First-principles data

With PBE, we obtain for Al2 As3 Ga1 (space group #156) ((11-20) in-plane biaxial strain of +2%) a calculated band gap E<sub>g</sub> of 0.8 eV.
With PBEsol, we obtain for Si7 Sn1 (space group #156) a density of electronic states g(E) within roughly 0.2 eV on either side of the Fermi level of 0.101 states/eV per atom.